Computed values

AgO$_2$Rb (space group C2/c), P$_\text{O}$ defect, 1-in-16 replacement by HSE06 hybrid DFT => ΔE$_{sub}$ 2.3 eV
TaW2 (space group P63/mmc) by r2SCAN meta-GGA => electronic density of states near the Fermi level (within about 0.4 eV) 0.733 states/eV per atom
NiRuSn$_2$Ta$_2$ (space group I$\bar{4}$2d), (110)-oriented surface, 8.6 Å thick layer by r2SCAN meta-GGA => average nearest-neighbor distance ⟨d$_{NN}$⟩ 2.519 Å, slab thickness between the outermost nuclei 7.003 Å, separation of the closest pair of atoms 2.442 Å
AlIn$_2$Zr (space group I4/mmm), (100)-oriented surface, 4.1 Å thick layer by DFT-LDA (remark: doubtful: it includes the strain energy of another functional's geometry) => surface formation energy 1.5 J/m2
ordered Ga$_{0.6}$Al$_{0.4}$As (space group I$\bar{4}$m2), Ge$_\text{Ga}$ defect (site 2 of 2), 1-in-9 replacement by HSE06 hybrid DFT (remark: doubtful: it includes the strain energy of another functional's geometry) => ΔE$_{sub}$ 1.9 eV
Cu2InSe2S (space group Cc), (010) surface, 17.6 Å film by r2SCAN+SOC (remark: doubtful: it includes the strain energy of another functional's geometry) => surface formation energy 0.5 J/m2
HfSe$_2$TaTe$_2$ (space group P2/m), Bi$_\text{Hf}$ defect, 1-in-4 replacement by rVV10 => ΔE$_{sub}$ 2.9 eV
AgAlO$_8$SSe (space group Cm) by HSE06 hybrid DFT => cell volume per atom 13 Å3/atom
NiPtTiZn (space group I$\bar{4}$m2) by optB88-vdW => electronic density of states near the Fermi level (within about 0.4 eV) 0.665 states/eV per atom
FeH$_6$MgRb$_2$ (space group P$\bar{3}$m1) by DFT (PBEsol) => ΔH$_f$ -0.3 eV per atom
La$_7$Mg (space group Fm$\bar{3}$m), neutral Mg$_\text{La}$ defect (next to 12 La), 32-atom supercell by r2SCAN+SOC => electronic density of states near the Fermi level (within about 0.4 eV) 1.265 states/eV per atom
Lu$_5$OSn$_3$ (space group Fmmm), neutral V$_\text{Lu}$ defect (site 1 of 3), 36-atom supercell by SOGGA => electronic density of states near the Fermi level (within about 0.4 eV) 0.486 states/eV per atom